Simulation summary

[RPBE on rescaled r2SCAN geometries] IrSi in Pnma, free-standing 0.95 nm diameter [100] nanowire, 28 atoms per repeat, as Ir14Si14: electronic density of states at the Fermi energy, N(E_F) = 0.598 states/(eV atom)
[r2SCAN ΔSCF] low-density a-InGaZnO4 (ρ = 5.24 g/cm³), O atom (of a hydroxyl; neighbours In at 2.13 Å (which has 5 O), In at 2.19 Å (6 O); H at 0.987 Å; 0.99 Å from the defect) at interstitial H (charge +1; as a hydroxyl; nearest metals In at 2.6 Å, In at 2.6 Å, In at 2.9 Å, Ga at 3.1 Å and In at 3.1 Å) (remark: a learned potential made the glass; without the cell's charged background, about 0.2 eV higher per unit of positive charge): core-electron binding energy shift ΔCEBE of O 1s from the O mean in the defect-free film = 0.94 eV
[r2SCAN+rVV10] one Ir adatom on H-terminated Ru(0001) with H in every fcc hollow (remark: the adatom is metastable, as it's lower once it enters or rearranges the surface): distance to the closest H atom at the energetically most favorable site = 1.67 angstrom, elevation above the unadsorbed surface's outermost atom at the energetically lowest site = 1.12 angstrom, net atomic charge from Bader analysis at the most stable site = -0.09 e, absolute Hirshfeld spin moment of the adatom at its most stable site = 0.00 μB
[scalar-relativistic LDA] isolated neutral Li–Ru atom pair, lowest-lying state found, measured from the free-atom dissociation limit (remark: not checked against measurements): interaction potential at an internuclear distance of 0.1 Å = 8966.4 eV, interaction potential at an internuclear distance of 0.125 Å = 6177.9 eV, interaction potential at an internuclear distance of 0.15 Å = 4468.9 eV, interaction potential at an internuclear distance of 0.2 Å = 2614.8 eV, interaction potential at an internuclear distance of 0.25 Å = 1696.2 eV, interaction potential at an internuclear distance of 0.3 Å = 1154.3 eV